DFT results

rhombohedral PtOsP8F24 [R3m, #160] by HSE06+D3 → calculated electronic band gap E_g with SOC included 2.16 eV, mass density 3.33 g/cm^3, energy above the convex hull of competing phases 98 meV/atom
Ta2O3 [P4/mmm] by r²SCAN → net magnetization 0.00 μB/atom
triclinic copper tungstate, element: O by r²SCAN → surface oxygen vacancy formation energy 2.53 eV
trigonal Mg3In2Ge3Te9 [P3m1, #156] by r2SCAN+rVV10 → calculated bandgap energy 0.00 eV
rhombohedral Ru3IrTe8 [R-3, #148] by r²SCAN → G-modulus 86 GPa, Young's modulus of elasticity 208 GPa
monoclinic ordered TlIn16Se7.5S15.5 [Pm, #6] by HSE06 → formation energy from the elements -0.61 eV atom⁻¹
tetragonal Sr4Sb2Te [I-42d, #122] by HSE06 → calculated bandgap energy 1.98 eV
monoclinic Hf5W3O19 [C2, #5] by HSE06 → calculated bandgap energy 3.82 eV